DFT results

| Compound | Symmetry | System | Functional | Remark | Result |
|---|---|---|---|---|---|
| CaYIr2Ga | C2 | neutral Ir vacancy, 35-atom cell | DFT (r2SCAN) | - | electronic density of states near the Fermi level (within about 0.4 eV) 0.487 states/eV per atom |
| PtTiSi | No. 62 | titanium-site niobium, 1 of 8 replaced | DFT (r2SCAN) | - | a-axis length 6.364 Å; b 3.794 Å; length of lattice vector c 7.352 Å; average nearest-neighbor distance at the 15-coordinate dopant site 2.957 Å; atomic volume change ΔΩ/Ω<sub>0</sub> 0.301 % |
| Zr<sub>2</sub>MnIn<sub>2</sub>S<sub>6</sub> | No. 12 | neutral copper interstitial, relative to the pure elements, supercell of 33 atoms | DFT (LDA) | not the ground state; doubtful: it includes the strain energy of another functional's geometry | defect formation energy 0.72 eV |
| GaCa<sub>4</sub>Sb | No. 123 | - | PBEsol+D3(BJ) | - | electronic density of states near the Fermi level (within about 0.4 eV) 0.476 states/eV per atom |
| HgCdLi<sub>2</sub>Cs<sub>2</sub>Se<sub>4</sub> | No. 21 | - | DFT (PBEsol) | - | longitudinal wave speed c<sub>L</sub> in a polycrystal 2.857 km/s; speed of sound (shear waves, polycrystal) 1.653 km/s; θ<sub>D</sub> from elastic constants 180.8 K |
| GeAsSe | - | arsenic-site silicon in a sheet, 1 of 12 replaced | HISS | doubtful: the step to a band edge, which was taken from another method's bands, may not hold here | theoretical largest gap near E<sub>F</sub> 1.138 eV |
| MgCdSe2 | Cm | - | DFT (r2SCAN) | - | atomic volume 27.5 A^3/atom |
| Bi2Te3-type In<sub>2</sub>Te<sub>3</sub> | No. 166 | tellurium-site iodine (6-fold site), 1 of 21 replaced | SG4 | doubtful: the result may owe much to the strain of another method's geometry | electronic density of states near the Fermi level (within about 0.4 eV) 0.183 states/eV per atom |
| V<sub>4</sub>SiSe<sub>8</sub> | No. 216 | - | DFT (r2SCAN) | - | magnetic moment 0.31 Bohr magnetons per atom |
| TiZrSe<sub>4</sub> | No. 10 | zirconium-site silver, 1 of 4 replaced | rVV10 | - | electronic density of states near the Fermi level (within about 0.4 eV) 0.365 states/eV per atom |
| Cd<sub>2</sub>Au<sub>4</sub>Ca | No. 139 | - | hybrid DFT (HSE06) | - | theoretical electronic band gap 0.00 eV |
| La<sub>2</sub>GdO<sub>3</sub> | No. 164 | (10-10)-oriented surface, slab thickness = 12.2 Å | hybrid DFT (HSE06) | - | theoretical electronic band gap 0.00 eV |